Compound  Symmetry  Case  Theory  Remark  Result
hexagonal Os  P63/mmc, #194  freestanding (11-20) thin film (t = 0.69 nm), 5-layer slab  PBEsol on rescaled r2SCAN geometries  not checked against measurements  energy per atom relative to the bulk crystal at 0 K 1.140 eV atom⁻¹; excess energy normalized by the nominal surface area at 0 K 4.48 J/m2
surface reaction CH3CHC(O)CHCCHCHCH* + O* ⟶ CH3CHC(O)CHCCHCHC* + OH* on the Ru(0001) slab  -  -  harmonic transition-state theory on r2SCAN+rVV10//rev-vdW-DF2  the same calculation in rev-vdW-DF2 missed its lab check on barriers  log10 of the forward reaction rate per site in s⁻¹ at unit coverages and 200 °C -2.3; log10 of the forward reaction rate per site in s⁻¹ at unit coverages and 300 °C 0.4; log10 of the forward reaction rate per site in s⁻¹ at unit coverages and 400 °C 2.4; log10(k_rev/s⁻¹) at 300 °C, per site at unit coverages 3.7
an isolated pair of neutral Si and V atoms  -  lowest electronic state found, spin-unrestricted  scalar-relativistic r2SCAN  -  spin-squared expectation value ⟨S²⟩ at 1 Å 3.77; spin-squared expectation value ⟨S²⟩ at 1.1 Å 3.77; spin-squared expectation value ⟨S²⟩ at 1.2 Å 3.77; spin-squared expectation value ⟨S²⟩ at 1.3 Å 3.78; spin-squared expectation value ⟨S²⟩ at 1.4 Å 3.78; spin-squared expectation value ⟨S²⟩ at 1.5 Å 3.79
Si  -  Cl–Sb defect pair (Cl_i–Sb_Si), spin state with total moment 1 μB for defect charge +1 and 0 μB for defect charge 0, metastable form of the defect at charge +1  HISS  it has rearranged away from the named sites; one charge is never the lowest (negative U); the pair isn't bound at some charges; one vibration describes it poorly; such values missed their lab check  Huang–Rhys factor on the q = +1 potential energy surface, starting from the q = 0 structure 13; energy of the effective phonon mode at charge +1, 1D configuration coordinate for the +1/0 transition 14 meV; Huang–Rhys factor on the q = 0 potential energy surface, starting from the q = +1 structure 14; energy of the effective phonon mode at charge 0, 1D configuration coordinate for the +1/0 transition 14 meV; PL band width W(0 K) for electron capture by the +1 state 0.04 eV; emission FWHM at 0 K for hole capture in charge state 0 0.04 eV
gaseous SnMe3Cl  -  name: chlorotrimethyltin  ωB97M-V//ωB97X-D3(BJ)  -  Sn 5p character of the excess-electron orbital in the relaxed anion 39 %; Sn 5s character of the excess-electron orbital in the relaxed anion 21 %; Cl 3p character of the excess-electron orbital in the relaxed anion 15 %; C 2p character of the excess-electron orbital in the relaxed anion 13 %; H 1s character of the excess-electron orbital in the relaxed anion 4 %; RMS orbital radius of the additional electron in the relaxed negative ion 2.2 Å
gaseous Mo(CO)2(CNMe)⁺  -  doublet, cation of: dicarbonyl(methyl isocyanide)molybdenum  ωB97X-D3(BJ)  a ground state's spin is unsure  Hirshfeld charge of the molybdenum atom 0.72 e; sum of the C and O Hirshfeld charges in each carbonyl ligand 0.00 e; Hirshfeld charge on the methyl isocyanide ligand 0.29 e; Mo Hirshfeld spin population 0.79; spin population of each coordinated CO from Hirshfeld analysis 0.06; Hirshfeld spin population on the methyl isocyanide ligand 0.10
disordered RuO2 on Ru(0001) with an OH density of 3.8 nm⁻² (ruthenium native-oxide model)  -  reaction O-[C3H9Si]* + Hf(NMe2)4 → O-Hf(NMe2)3* + [C3H9Si]NMe2 (Hf(NMe2)4 = tetrakis(dimethylamido)hafnium) at a full inhibitor layer of (dimethylamino)trimethylsilane (bound by SiMe3(NMe2) + H* → SiC3H9* + C2H7N; 2.5 per nm²), less one molecule per cell,, surface cell area 1.57 nm², p = 10 Pa  transition-state theory on rev-vdW-DF2//r2SCAN+rVV10  not checked against measurements; from a constrained structure, not a true saddle; its electronic state is in doubt; one patch of a glass that a learned potential made; other bonds change too; the top may be a constrained point on the way into the layer; with estimated vibrations  log10(net TOF / s⁻¹) at 150 °C, without competing reactions -25.8; log10(net TOF / s⁻¹) at 250 °C, without competing reactions -21.9; log10(net TOF / s⁻¹) at 350 °C, without competing reactions -19.2
NiAl (CsCl prototype), Σ3 (112)[1-10] symmetric tilt grain boundary, Cu on Ni site  -  most stable site, solute coverage of 1 atom per 0.80 nm²  r2SCAN  -  closest Cu-Ni separation at the solute atom 2.47 Å; closest Cu-Al separation at the solute atom 2.48 Å; Voronoi polyhedral volume of the Cu solute atom 12.4 Å³